Calculated properties

hybrid DFT (HSE06) run on Rb2BeO2 (space group Ibam, no. 72) finished: calculated minimum direct band gap = 3.87 eV
r2SCAN+rVV10 run on Zn(OH)2·H2O (space group P21) finished: volumetric mass density = 3.32 g/cm³, energy above the convex hull of competing phases = 28 meV per atom, crystal binding energy relative to isolated atoms = 3.64 eV per atom
r2SCAN+U+rVV10 run on LiCoMoCl6 (space group P321, no. 150) finished: volumetric mass density = 3.29 g/cm³, energy above the convex hull of competing phases = 47 meV per atom
DFT (PBE) run on RbNdTe2 (space group P63/mmc, no. 194) finished: E_f = -1.41 eV per atom
DFT (r2SCAN) run on Ti5ReMn2 (space group I4/mmm) finished: E_f = -0.16 eV per atom
r2SCAN+rVV10 run on Tl2InBr3 (space group Cmcm, no. 63) finished: volumetric mass density = 6.53 g/cm³, energy above the convex hull of competing phases = 12 meV per atom, crystal binding energy relative to isolated atoms = 2.84 eV per atom
DFT (PBE) run on Mn2SnO6 (space group P42/mnm, no. 136) finished: total magnetic moment per atom = 0.00 μ_B/atom
DFT (r2SCAN) run on ZrCdZn (space group P63/mmc, no. 194) finished: E_f = -0.19 eV per atom
r2SCAN+rVV10 run on CsAgP2 (space group C2/m, no. 12) finished: E_f = -0.21 eV per atom
r2SCAN+rVV10 run on KNbWO6 (space group Cc, no. 9) finished: E_f = -2.62 eV per atom
DFT (r2SCAN) run on V2Be3As (space group P63/mmc, no. 194) finished: total magnetic moment per atom = 0.00 μ_B/atom
hybrid DFT (HSE06) run on AgZnAsS4 (space group I-4, no. 82) finished: calculated band gap = 2.72 eV
r2SCAN+U run on FeAl2CrO6 (space group R3) finished: volume = 9.2 Å3/atom
r2SCAN+rVV10 run on Ba2VSeS4 (space group C2/m, no. 12) finished: volume = 27.4 Å3/atom
r2SCAN+rVV10 run on Rb3FeCl5 (space group Cmcm, no. 63) finished: E_f = -1.89 eV per atom
DFT (PBEsol) run on YCoC (space group P42/mmc, no. 131) (remark: the magnetic order is undecided) finished: total magnetic moment per atom = 0.12 μ_B/atom
r2SCAN+rVV10 run on LuAgTe2 (space group P2/m, no. 10) finished: total magnetic moment per atom = 0.00 μ_B/atom
DFT (r2SCAN) run on Pt4ZnGa2Ge (space group P1, no. 1) finished: volume = 14.9 Å3/atom
HSE06+D3 run on PtBrCl (space group P-1, no. 2) finished: calculated band gap = 1.98 eV
a learned potential, which relaxed it where DFT didn't run on Cu3MoO6 (space group P1) finished: V (MLIP-relaxed) = 10.78 Å3/atom, MLIP formation energy of the MLIP-relaxed structure = -1.185 eV per atom, energy relative to competing phases after MLIP-only relaxation = 78 meV per atom
DFT (PBE) run on dicesium chromium tetrachloride (space group I41md, no. 109) finished: volume = 35.1 Å3/atom
DFT (PBEsol) run on PdRhO4 (space group P2/m) finished: volumetric mass density = 7.37 g/cm³, density of states at the Fermi level = 0.59 per eV per atom
DFT (r2SCAN) run on SrRh2H7 (space group Fd-3m, no. 227) finished: E_f = -0.27 eV per atom
DFT (r2SCAN) run on Cs2Ag2ZrTe4 (space group P42/mcm, no. 132) finished: E_f = -0.96 eV per atom
DFT (r2SCAN) run on Li2MgS2 (space group Pna21) finished: volumetric mass density = 1.89 g/cm³, energy above the convex hull of competing phases = 104 meV per atom, crystal binding energy relative to isolated atoms = 3.63 eV per atom
r2SCAN+rVV10 run on BaPtSn3 (space group I4mm, no. 107) finished: volumetric mass density = 8.55 g/cm³, crystal binding energy relative to isolated atoms = 4.51 eV per atom, density of states at the Fermi level = 0.336 per eV per atom
r2SCAN+rVV10 run on monochlorogermane (space group Cmc21, no. 36) finished: lattice energy = 44.6 kJ mol⁻¹
DD-r2SCANH with spin-orbit coupling run on SrSb2O4 (space group C2, no. 5) finished: calculated band gap = 3.36 eV
DFT (PBE) run on MnV2N3 (space group R-3m) finished: modulus of rigidity = 214 GPa, modulus of elasticity = 520 GPa
hybrid DFT (HSE06) run on LuMg2TaO6 (space group R3, no. 146) finished: volume = 11.5 Å3/atom
r2SCAN+U run on Li2WTcO6 (space group R3, no. 146) finished: highest magnetic moment on any atom = 1.57 Bohr magnetons, saturation magnetization = 0.00 T, min(E_non-FM) − EFM = -55 meV per magnetic atom
r2SCAN+rVV10 run on K2CuVS4 (space group Fddd) finished: volumetric mass density = 2.78 g/cm³, energy above the convex hull of competing phases = -21 meV per atom, crystal binding energy relative to isolated atoms = 4.10 eV per atom